a freestanding (112)-oriented tetragonal HfO2 (P42/nmc) thin film with a thickness of 8 cation layers (indexed using lattice constants 3.6 × 3.6 × 5.2 Å, double-sided O adsorption as peroxo species, +3 O per face per lateral cell of 36 Å²) was studied in r2SCAN on r2SCAN+rVV10 geometries (remark: not checked against measurements; the bare film is only metastable; it may have no barrier to the lower form; only metastable), where its chemisorption energy per O from O2 as a peroxo species on the bare film (negative when favoured) equals 0.302 eV.

One impact of a neutral 50 eV Ar atom on bare (111) face of Cu (at peak projectile force in an impact at 55° to the surface normal on a slab at 0 K, incoming line at perpendicular distances of 1.26 and 0.38 Å from two uppermost Cu atoms) was studied in PBEsol on r2SCAN geometries (remark: not checked against measurements; one trajectory, not a mean), where its potential energy relative to the slab at rest and the projectile at infinity equals 12.46 eV.

Within rev-vdW-DF2, 4-layer GaS with AbbA BccB CbbC BaaB stacking (stacking notation starts at the bottom, capitals mark anions) (remark: not checked against measurements) is found to have a lattice constant (fixed at the monolayer value) of 3.600 Å, a ΔV (top vacuum − bottom vacuum) of -34.0 mV and an OOP 2D polarization (positive when pointing up) of -0.301 pC/m.

Within PBEsol (partly with r2SCAN force constants) + T-matrix, Li on Al's site in α-Al2O3 [R-3c] (charge -2) (remark: not checked against measurements; the defect's scattering is probably a little low; a charged defect's resonance can depend on the cell's size) is found to have a frequency of the lowest phonon-scattering resonance, sharp or broad, determined from scattering phase shifts of 8.5 THz.

Interstitial O paired with F sitting off-centre in the Ru vacancy in hexagonal Ru [#194] (supercell: 96 sites, separation: 2.15 Å, shared host neighbors: none, Ru neighbors: 3 for F, 3 for O) was studied in DFT (r2SCAN), where its minimum O-Ru distance equals 1.94 Å.

The W_Al defect in AlSb (aluminum antimonide) (defect conc. 1E20/cm3, q = +1, 2 unpaired e⁻, excl. free-carrier scattering) was studied in r2SCAN + T-matrix and Boltzmann transport (remark: this method missed its lab check on dopants that give free carriers; the defect's scattering is probably a little low; leaves out scattering by the defect's spin or reorientation), where its average phonon-defect scattering rate at 0.5 THz equals 0.16 ns⁻¹, its average phonon-defect scattering rate at 1 THz equals 4.6 ns⁻¹, its average phonon-defect scattering rate at 1.5 THz equals 85 ns⁻¹, its average phonon-defect scattering rate at 2 THz equals 58 ns⁻¹ and its average phonon-defect scattering rate at 3 THz equals 50 ns⁻¹.

interstitial O near the Si(001)/HfO2 interface (0.9 Å into the amorphous HfO2 from interface 2, the lower (001) face of Si against HfO2, bonded to 1 Hf + 1 Si at charge 0, bonded to 1 Hf + 1 Si at charge -2) was studied in HISS (remark: one site in one model; one charge is only metastable; its rebonding leaves an atom further out short of a bond; the defect moves or rebonds away from this site; the same calculation in HSE06 missed its lab check), where its (0/-1) charge transition level above the Si VBM equals 3.69 eV.

Na occupying an interstitial site at the IDB* polarity inversion boundary parallel to (10-10) in hexagonal InN (indium nitride) [#186] (charge state +1) was studied in DFT (r2SCAN) (remark: not checked against measurements), where its ΔE_seg, most favourable site in the fault, negative values favouring segregation equals -0.655 eV.

interstitial O near the interface of SiO2 on Si(110) (5.7 Å into the amorphous SiO2 from interface 2, bonded to 1 H + 1 O at charge 0, bonded to 1 H + 1 Si at charge -2) was studied in DFT (r2SCAN) (remark: one site in one model; the defect moves or rebonds away from this site; not converged with the cell's size; the same calculation in HSE06 missed its lab check), where its defect effective U parameter centered on charge state -1 equals -0.80 eV.

the gas-phase reaction RhH(CO)4 + HBr → RhBr(CO)4 + H2 was studied in PBE0-D3(BJ)//ωB97X-D3(BJ) (remark: the same calculation in ωB97M-V missed its lab check on transition metals' reaction enthalpies), where its ΔrH(298 K) equals -13.9 kJ mol⁻¹.

gaseous NbI4 (name: niobium tetraiodide) was studied in binary-encounter-Bethe (BEB) theory on G0W0 levels//ωB97X-D3(BJ) (remark: not checked against measurements), where its peak electron-impact TICS equals 27.5 Å² and its electron energy E_max at peak ionization cross section equals 54 eV.

Zn0.67Mg0.33O with 4.17% cation-site Hf doping compensated by 4.17% cation-site vacancies in the layered-hexagonal (h-BN-type) phase, layers held planar (fully relaxed, single Zn28Mg16Hf2O48 SQS) was studied in DFT (PBEsol) (remark: not checked against measurements), where its ΔE relative to wurtzite equals 22.0 meV per formula unit.

interstitial F in amorphous In-Ga oxide (In:Ga = 3:1) (charge -1, as a fluoride ion, with F bonded to Ga at 1.98 Å, In at 2.24 Å) was studied in DFT (r2SCAN) (remark: a learned potential made the glass), where its highest harmonic vibrational frequency of the defect atoms (host fixed) equals 413 cm⁻¹ and its Bader charge on that F atom equals -0.82 e.

the TS3 structure for aqueous F⁻ cleavage of the Ge-O bond of the GeO2 cluster model Ge(OH)3-OGe(OH)3 (4 further explicit waters, etchant at 1 mol/L, associative path; at this point: Ge-O breaks and H transfer) was studied in ωB97M-V/SMD//B3LYP-D4, where its Ge–O(leaving group) Wiberg bond index equals 0.13, its IAO charge on the central Ge atom equals 1.78 e and its IAO partial charge of the leaving oxygen atom equals -0.86 e.

Li on Ti's site in TiSi2 [Cmcm] (rich limits set by the pure elements or spontaneous vacancies, ignoring other compounds) was studied in DFT (r2SCAN) (remark: not checked against measurements), where its solution energy of Li under Ti-rich conditions, relative to bulk Li equals 2.02 eV and its solution energy of Li under Si-rich conditions, relative to bulk Li equals 0.61 eV.

Within PBEsol on r2SCAN geometries, Zr diffusion by exchange with a vacancy in hexagonal Ti2AlC (titanium aluminum carbide) [#194] (Al-site substitutional–vacancy pair, vacancy also on the Al site) (remark: the same calculation in r2SCAN missed its lab check; an upper bound) is found to have a diffusion activation energy at constant vacancy concentration of 0.87 eV.

Within binary-encounter-Bethe (BEB) theory on G0W0 levels//ωB97X-D3(BJ), gaseous (SiMe2O)3 (name: hexamethylcyclotrisiloxane) (remark: this method missed its lab check) is found to have a peak electron-impact TICS of 32.4 Å².

Interstitial Ag in HfSiO4 [I41/amd] (in the lowest form on its migration path) was studied in hybrid DFT (HSE06) (remark: a rival form or path lies close; not checked against measurements), where its V_rel (q = 0) equals 15.1 Å3.

An In atom (bonded to 6 O at 2.13 to 2.33 Å) in amorphous In-Zn oxide (In:Zn = 5:1) (defect-free, quenched sample 4) was studied in LAK on r2SCAN geometries (remark: such values missed their lab check, which had only other elements; a learned potential made the glass), where its ¹¹⁵In NQCC (C_Q) equals 135 MHz.

Within RPBE//rev-vdW-DF2, SiF3 on Ru/Si-terminated RuSi(110) (CsCl type) with 3.1 Cl/nm² precoverage (simulation cell of 0.97 nm² in the surface plane) (remark: the same calculation in rev-vdW-DF2 missed its lab check on clean surfaces) is found to have an E_form (ref. HF(g), SiH4(g), H2(g)) of -3.95 eV and an E_ads − E_ads(clean surface), positive if weaker of 0.03 eV.

Within r2SCAN + T-matrix and Boltzmann transport, the Ir_Ga defect in GaAs (gallium arsenide) (neutral defects at 1e20 cm⁻³) (remark: this method missed its lab check; rough, as its electronic state depends on the k-points; rough, as its distortion may be an artifact of one k-point) is found to have an average defect scattering rate of 0.5 THz phonons from the force-constant difference alone of 1.4 ns⁻¹, an average defect scattering rate of 1 THz phonons from the force-constant difference alone of 260 ns⁻¹, an average defect scattering rate of 1.5 THz phonons from the force-constant difference alone of 100 ns⁻¹, an average defect scattering rate of 2 THz phonons from the force-constant difference alone of 50 ns⁻¹, an average defect scattering rate of 3 THz phonons from the force-constant difference alone of 63 ns⁻¹ and an average defect scattering rate of 4 THz phonons from the force-constant difference alone of 9.0 ns⁻¹.

The Ti_Zr defect in monoclinic ZrO2 [#14] (net spin moment: 1 μB for charge +1, 0 μB for charge 0) was studied in HSE06 + one-dimensional multiphonon theory (remark: the same atoms are lower as another defect; the host also self-traps holes; from an extrapolated curve; such values missed their lab check badly, and real capture can be far faster), where its direct NMP hole capture cross section, 300 K, charge state 0 equals 1.4e-15 cm², its direct NMP hole capture cross section, 150 K, charge state 0 equals 4.2e-16 cm², its direct NMP hole capture cross section, 450 K, charge state 0 equals 2.9e-15 cm², its direct multiphonon hole capture coefficient at 300 K for the defect in charge state 0 equals 9.2e-09 cm³/s and its thermal activation energy of σp near 300 K, hole capture by the defect in charge state 0 equals 0.05 eV.

Nb migration by the vacancy mechanism in Ta2C [P-3m1] (on Ta's site, paired with a vacancy of Ta) was studied in DFT (r2SCAN) (remark: not checked against measurements), where its vacancy–solute binding energy, positive for attraction equals 0.06 eV.

Within B3LYP-D4/C-PCM, the third transition state in the aqueous cleavage of the Si-Si bond of SiH-Si at a corner of a ten-atom cage cut from silicon and capped with H, as on a (111) face (a cluster model of silicon) by OH⁻ with N(CH3)4⁺ (3 further explicit waters, etchant at 1 mol/L, its parts already together, associative path; at this point: H transfer) is found to have a Si–Si distance to the leaving group of 4.078 Å and an imaginary frequency (absolute value) of 1022 cm⁻¹.

Within r2SCAN on HSE06 geometries, the C_O–Sr_Hf complex in ordered Hf0.5Zr0.5O2 [#7] (polar orthorhombic phase, Hf and Zr in alternate (001) planes, charge -1, spin 1/2, on the O site with 2 Hf and 1 Zr at a mean 2.11 Å, about C1 symmetry, nucleus: O with 1 C at 1.45 Å, 2 Zr at 2.27 to 2.28 Å and 2 Hf at 2.28 to 2.60 Å, 1.45 Å from the atom with the most spin) is found to have an e²qQ/h for ¹⁷O of -6.99 MHz and an integrated spin magnetization in the atom's Voronoi volume of 0.087 electrons.

Within r2SCAN+rVV10, a Si dangling bond (backed by three O) near the interface of SiO2 on Si0.75Ge0.25(001) strained to Si (3.6 Å into the amorphous SiO2 from interface 2, total charge 0, reaction: Si• + H2S → Si-SH + H) (remark: one path at one site in one model; not checked against measurements) is found to have a forward energy barrier of 0.15 eV, an Ea,rev of 0.08 eV and an energy of reaction (final minus initial state) of 0.06 eV.

Within harmonic transition-state theory on optB88-vdW//rev-vdW-DF2, the reaction Si2Cl6* → SiCl2SiCl3* + Cl* on Si-terminated CoSi2(111) precovered with 2.7 Me-amd per nm² (1.49 nm² cell, Me-amd: N,N'-dimethylacetamidinate) (remark: the same calculation in rev-vdW-DF2 missed its lab check on clean surfaces' barriers; the layer has a lower arrangement that the search missed; the barrier may be too low, as DFT didn't follow the whole path; may be too fast, as any rise to the separated fragments isn't counted) is found to have a log₁₀ of the forward rate constant kf (s⁻¹) at 200 °C of 11.4, a log₁₀ of the forward rate constant kf (s⁻¹) at 300 °C of 11.7, a log₁₀ of the forward rate constant kf (s⁻¹) at 400 °C of 11.9 and a log10 of the reactive sticking coefficient at 300 °C, neglecting site blocking by the layer of 0.0.

Within r2SCAN on HSE06 geometries, the Ta_Al defect in AlN (aluminum nitride) (charge -1, spin 3/2, about Cs symmetry, nucleus: Al with 4 N at 1.85 to 1.91 Å, 3.34 Å from the atom with the most spin) (remark: sensitive to the k-mesh; the isotropic part lacks core polarization) is found to have an isotropic hyperfine parameter a for ²⁷Al of 12.0 MHz and a ²⁷Al dipolar hyperfine coupling b (A∥ = a_iso + 2b) of 0.68 MHz.

Within r2SCAN molecular dynamics, the recoil ejection of H2O from the surface of (0001) surface of α-quartz SiO2 bearing 9.7 geminal silanols per nm², with 4.2 HCl per nm² added (7.016 eV center-of-mass recoil of H2O along the outward normal, with its O atom 3.30 Å below the highest atom and 1 O-Si bond to the substrate, cell area 1.44 nm², T = 0 K, one trajectory) (remark: may be off, as the trajectory didn't conserve energy well) is found to have a height gain of the H2O after 197.91 fs of 3.51 Å, a height gain of the H2O after 220.92 fs of 4.01 Å and a height gain of the H2O after 241.45 fs of 4.51 Å.

Mo dopant on the Si sublattice at the C core of the 90° Shockley partial on the basal plane in hexagonal SiC [#186] (4H polytype, Burgers vector 1/3⟨1-100⟩, line along ⟨11-20⟩, glide plane (0001), core structure: glide set, with the double-period reconstruction, one defect per 12.3 Å of line) was studied in HSE06 on r2SCAN geometries (remark: not checked against measurements), where its 0/-1 charge-state transition energy in the bulk crystal, away from the dislocation, referenced to the bulk valence band edge equals 3.08 eV.

Within r2SCAN on HSE06 geometries, the Mg_Ge defect in α-quartz GeO2 [#152] (charge +2, spin 2, about C1 symmetry, nucleus: O with 2 Ge at 1.75 to 1.76 Å, 5.56 Å from the atom with the most spin) (remark: a lower, rearranged state exists; the ground state is unsure; in a test radical the isotropic part was over 25% off the all-electron value) is found to have an isotropic ¹⁷O HFCC of -5.04 MHz and an anisotropic ¹⁷O hyperfine coupling constant b (A∥ = a + 2b) of -1.80 MHz.

Within DFT (r2SCAN), a Zn atom (bonded to 3 O; 3.91 Å from the defect) at an O vacancy holding one H (charge -1; as H on metal; the missing O was bonded to 4 Zn; nearest metals Zn at 1.6 Å, Zn at 1.8 Å, Zn at 1.8 Å, Zn at 2.5 Å and Zn at 3.4 Å) in a-Ga-Zn-O (cation ratio Ga:Zn = 1:5) (remark: such values missed their lab check; a learned potential made the glass; metals trap two of the electrons, and in HSE06 such forms are almost never as stable as charge +1) is found to have a ⁶⁷Zn quadrupole coupling constant (C_Q) of 49.5 MHz and a quadrupolar asymmetry of 0.51.